Computed values

1. perfect face-centred cubic Cu, strained in tension perpendicular to (117) at 0 K, lateral lattice vectors frozen, shear not allowed, minimal cell and hence no slip, tensile stress > 0: r²SCAN normal stress at 18% strain 21.9 GPa, normal stress at 21% strain 23.5 GPa, normal stress at 24% strain 24.5 GPa, normal stress at 27% strain 25.1 GPa, normal stress at 30% strain 25.3 GPa, normal stress at 33% strain 25.3 GPa
2. Cd occupying Al lattice sites at the Σ7 (321)[-111] symmetric tilt grain boundary in fcc Al, 0.30 nm² of GB area per Cd atom, stretched perpendicular to the GB plane at 0 K, in-plane lattice parameters fixed, bicrystal of 52 sites, 4.9 Å minimum width, GBs 14 Å apart, strain measured from the undoped bicrystal length, tension taken as positive: GGA-PBEsol normal stress at 0% strain -0.7 GPa, normal stress at 3% strain 2.4 GPa, normal stress at 6% strain 4.6 GPa, normal stress at 9% strain 6.2 GPa, normal stress at 12% strain 7.4 GPa, normal stress at 15% strain 8.0 GPa
3. Bi occupying Au lattice sites at the Σ7 (321)[-111] symmetric tilt grain boundary in fcc Au, 0.32 nm² of GB area per Bi atom, stretched perpendicular to the GB plane at 0 K, in-plane lattice parameters fixed, bicrystal of 44 sites, 5.1 Å minimum width, GBs 12 Å apart, strain measured from the undoped bicrystal length, tension taken as positive: RPBE normal stress at 0% strain -3.0 GPa, normal stress at 3% strain 0.9 GPa, normal stress at 6% strain 3.7 GPa, normal stress at 9% strain 5.0 GPa, normal stress at 10.5% strain 5.5 GPa, normal stress at 11.25% strain 4.2 GPa
4. perfect crystal of hcp Ru, strained in tension perpendicular to (11-21) at 0 K, lateral lattice vectors frozen, shear not allowed, minimal cell and hence no slip, tensile stress > 0: r²SCAN normal stress at 0% strain 0.0 GPa, normal stress at 3% strain 16.0 GPa, normal stress at 6% strain 27.9 GPa, normal stress at 9% strain 36.4 GPa, normal stress at 12% strain 42.2 GPa, normal stress at 15% strain 45.8 GPa
5. Σ3 (111)[1-10] STGB in RuAl (CsCl structure), 0 K tensile test along the boundary normal without Poisson contraction, 28-site bicrystal, smallest width 4.2 Å, boundary separation 12 Å, cutoff energy 450 eV, strain referenced to the pristine bicrystal length, tensile positive: RPBE normal stress at 0% strain 0.4 GPa, normal stress at 3% strain 8.5 GPa, normal stress at 6% strain 14.6 GPa, normal stress at 9% strain 19.2 GPa, normal stress at 12% strain 22.6 GPa, normal stress at 15% strain 24.9 GPa